Calculated properties

According to r2SCAN+U, CrLaSeO6 (P-31c, No. 163) has a shear modulus G of 62.5 GPa, a Young modulus of 165 GPa, a Poisson ratio (ν) of 0.32, a theoretical density of 5.39 g/cm³, a B of 153 GPa and a universal anisotropy index A^U of 1.1.
At the r2SCAN+rVV10 level, C12H12O4 (P2_1, No. 4) shows a hole effective mass along the b axis of 2.2 m0 and an a-axis hole effective mass of 2.4 m0.
At the r2SCAN level, Zn3PdLa2 (Fmmm, No. 69) shows a CIE 1976 lightness of 83, a colour parameter a* of -1, a b* (CIELAB color) of 14 and a chroma (C*ab) of 15.
According to r2SCAN+rVV10, ScCuEuTe3 (Cmcm, No. 63) has a magnetic moment on the europium atom of 6.90 Bohr magnetons.
At the HSE06 level, Zn3NpAs3 (R-3, No. 148) shows a computed smallest direct gap of 1.21 eV.
According to r2SCAN+U+rVV10, Fe2LiCsBr8 (C2/m, No. 12) has a volume per atom of 33.2 A^3/atom.
According to r2SCAN, GaTi3H (Pm-3m, No. 221) has a formation energy per atom of -0.45 eV atom⁻¹.
According to r2SCAN+U shifted to the HSE06 gap, MoCa2O4F (C2/m, No. 12) has an index of refraction at 23° to the a-axis for a wavelength of 589 nm of 2.02, a nb(589 nm) of 2.23 and a refractive index (589 nm, 49° from c) of 2.41.
According to r2SCAN, Rh4MnSc3 (R-3m, No. 166) has a hyperbolic bandwidth of 0.00 eV and a mean interband ε″ (800–2500 nm) of 43.
According to r2SCAN, IrNiLaAs2 (P4/nmm, No. 129) (remark: metallic, and in good metals electrons carry most of the heat) has a bulk/shear modulus ratio of 2.65, a longitudinal sound velocity of 4.60 km s⁻¹, a transverse wave speed cT of 2.30 km s⁻¹, an average sound speed v_avg of 2.59 km s⁻¹, a Debye temperature of 293 K and a minimum phonon thermal conductivity of 0.74 W/mK.
According to r2SCAN, Fe4ZrSc (F-43m, No. 216) has a magnetic moment of 1.16 Bohr magnetons per atom.
According to r2SCAN, BaPdAuAl2 (P4/nmm) has a volume-normalised absorption cross-section of a small spherical particle in water over 400–700 nm of 29 μm²/μm³ and a volume-normalised absorption cross-section of a small spherical particle in water over 700–1350 nm of 4.9 μm²/μm³.